First-principles data

1. zinc-blende InP (F-43m), S on P's site next to a vacancy of In, in its lowest form at each charge: HSE06 (remark: the spin is unsure; it may have changed its form) change in formation energy at -2% biaxial strain in the (001) plane in the most favourable orientation (charge 0) -135 meV
2. diamond cubic Si (Fd-3m), Te on Si's site next to interstitial Cl, in its lowest form at each charge: HSE06 (remark: it may have changed its form) change in formation energy at -2% biaxial strain in the (001) plane in the most favourable orientation (charge +1, Fermi level at the valence band top) 512 meV
3. zinc-blende AlAs, nearest-neighbor Si_Al–V_Al pair, most stable configuration of each charge state: HSE06 (remark: it may have changed its form; not checked against measurements) change in formation energy at -2% biaxial strain in the (001) plane in the most favourable orientation (charge -1, Fermi level at the valence band top) -332 meV